Simulation summary

gaseous FeF2(CO)⁻, quartet, anion of: carbonyldifluoroiron / ωB97X-D3(BJ) / central atom–ligand distance d(Fe–F) 1.896 Å / Fe–C distance 1.798 Å / C-Fe-F bond angle 122 ° / angle between two Fe–F bonds 117 °